Crystal, Symmetry, System, Functional, Remark, Result
alpha2-trititanium aluminide, -, (0001) in-plane biaxial strain of -1.5%, r2SCAN meta-GGA, -, ΔE vs. the undeformed cell 6.592 meV atom⁻¹; average of the two in-plane principal stresses (tension taken as positive) -3.922 GPa
ZrSiS, P4/nmm, +0.8% biaxial strain in the (110) plane, PET-MAD-S 1.6 (machine-learned potential), -, ΔE vs. the undeformed cell 1.710 meV atom⁻¹; average of the two in-plane principal stresses (tension taken as positive) 2.025 GPa
ordered AlAs0.5Sb0.5, R3m, under +4.5% shear between [1-100] and [0001], GGA-PBE, -, ΔE vs. the undeformed cell 4.817 meV atom⁻¹; shear stress component 1.263 GPa
CsKH2F4, I422, (001) in-plane biaxial strain of +0.8%, GGA-PBEsol, -, ΔE vs. the undeformed cell 0.020 meV atom⁻¹; average of the two in-plane principal stresses (tension taken as positive) 0.380 GPa
MgPb2S2Se, Imm2, (001) in-plane biaxial strain of -3%, PET-OMat-S (machine-learned potential), -, ΔE vs. the undeformed cell 14.21 meV atom⁻¹; average of the two in-plane principal stresses (tension taken as positive) -3.126 GPa
Cd5S2SeTe2, R3m, -2.25% uniaxial strain along [0001], r2SCAN meta-GGA, -, ΔE vs. the undeformed cell 2.770 meV atom⁻¹; applied uniaxial stress (σ > 0 for tension) -1.302 GPa
SnSi5, P3m1, under +2.4% shear between [0001] and [11-20], GGA-PBEsol, -, ΔE vs. the undeformed cell 1.587 meV atom⁻¹; shear stress component 1.003 GPa
YCu4Al8, I4/mmm, "+3% uniaxial strain along [110], other dimensions held", PET-OMAD-S (machine-learned potential), -, ΔE vs. the undeformed cell 6.616 meV atom⁻¹; applied uniaxial stress (σ > 0 for tension) 4.508 GPa
KLiSnN2, P-4m2, -1% biaxial strain in the (100) plane, PET-OMat-S (machine-learned potential), -, ΔE vs. the undeformed cell 1.221 meV atom⁻¹; average of the two in-plane principal stresses (tension taken as positive) -1.132 GPa
B2AsSb, P3m1, (0001) in-plane biaxial strain of -0.8%, GGA-PBE, -, ΔE vs. the undeformed cell 2.142 meV atom⁻¹; average of the two in-plane principal stresses (tension taken as positive) -2.487 GPa
SnGeTe2, Cm, +0.75% biaxial strain in the (001) plane, GGA-PBE, -, ΔE vs. the undeformed cell 0.517 meV atom⁻¹; average of the two in-plane principal stresses (tension taken as positive) 0.353 GPa
Sc2GaY2N5, I4/mmm, +1% uniaxial strain along [100], GGA-PBEsol, -, ΔE vs. the undeformed cell 1.156 meV atom⁻¹; applied uniaxial stress (σ > 0 for tension) 2.979 GPa
antiperovskite La3InN, Pm-3m, +1.2% biaxial strain in the (001) plane, PET-MAD-S 1.6 (machine-learned potential), -, ΔE vs. the undeformed cell 2.756 meV atom⁻¹; average of the two in-plane principal stresses (tension taken as positive) 1.388 GPa
Si3GeN4SeO, P1, (100) in-plane biaxial strain of +1.5%, r2SCAN meta-GGA, -, ΔE vs. the undeformed cell 6.199 meV atom⁻¹; average of the two in-plane principal stresses (tension taken as positive) 5.019 GPa
arsenic(III) sulfide (As2S3), -, "isolated sheet, εyy = +2%, other strain components zero, y in-plane and ⊥ shortest lattice vector", GGA-PBEsol, -, ΔE vs. the undeformed cell 2.152 meV atom⁻¹; uniaxial stress (tension positive) 0.868 N/m
InGa5P6, Cm, under +1.2% shear between [100] and [001], GGA-PBE, -, ΔE vs. the undeformed cell 0.371 meV atom⁻¹; shear stress component 0.457 GPa
Ba2TiSnO6, Pmm2, +1% biaxial strain in the (010) plane, GGA-PBE, -, ΔE vs. the undeformed cell 1.777 meV atom⁻¹; average of the two in-plane principal stresses (tension taken as positive) 2.191 GPa
ordered Hf0.5Zr0.5O2, Pmmn, uniaxially strained by +0.5% along [100], PET-OMat-S+D3(BJ) (machine-learned potential), -, ΔE vs. the undeformed cell 0.226 meV atom⁻¹; applied uniaxial stress (σ > 0 for tension) 1.245 GPa
GaAlO3, Cm, (001) in-plane biaxial strain of +1.6%, PET-MAD-S 1.6 (machine-learned potential), -, ΔE vs. the undeformed cell 6.123 meV atom⁻¹; average of the two in-plane principal stresses (tension taken as positive) 6.000 GPa
Ga2Al2PAs3, Cm, uniaxially strained by +2% along [100], MACE-MPA-0 (machine-learned potential), -, ΔE vs. the undeformed cell 3.381 meV atom⁻¹; applied uniaxial stress (σ > 0 for tension) 2.369 GPa
PtNiGe2, Pmn2_1, uniaxially strained by +1% along [001], GGA-PBEsol, doubtful: it includes the strain energy of another functional's geometry, ΔE vs. the undeformed cell 2.675 meV atom⁻¹
V2W3, C2/m, "under uniaxial strain of +3.6% in the [001] direction, other dimensions fixed", GGA-PBEsol, doubtful, ΔE vs. the undeformed cell 20.91 meV atom⁻¹
NiPt, P-6m2, uniaxially strained by +3.6% along [0001], PET-OMat-S (machine-learned potential), -, ΔE vs. the undeformed cell 12.56 meV atom⁻¹; applied uniaxial stress (σ > 0 for tension) 8.204 GPa
SnSi5C2Ge4, Pm, (001) in-plane biaxial strain of -1.5%, GGA-PBEsol, doubtful, ΔE vs. the undeformed cell 4.816 meV atom⁻¹